First-principles data

Q: What does r2SCAN meta-GGA give for AgHf4N3 (silver hafnium nitride) (R-3m)?
A: The average Bader charge of Ag is -1.03 e, the average Bader charge of Hf is 1.76 e and the average Bader charge of N is -2.01 e.